Simulation summary

V<sub>2</sub>Ni<sub>3</sub>Pd<sub>2</sub> in C2/m by r²SCAN -> electrons per atom (filled shells, V 3d) 3.9, band centre from the Fermi level (filled shells, V 3d) -2.22 eV, electrons per atom (filled shells, Ni 3d) 8.8, band centre from the Fermi level (filled shells, Ni 3d) -1.95 eV, electrons per atom (filled shells, Pd 4d) 9.2, band centre from the Fermi level (filled shells, Pd 4d) -3.91 eV
ScPtAs in F-43m by r²SCAN -> electrons per atom (filled shells, Sc 3d) 1.8, band centre from the Fermi level (filled shells, Sc 3d) -2.93 eV, electrons per atom (filled shells, Pt 5d) 8.9, band centre from the Fermi level (filled shells, Pt 5d) -4.22 eV, electrons per atom (filled shells, As 4s) 1.7, band centre from the Fermi level (filled shells, As 4s) -11.90 eV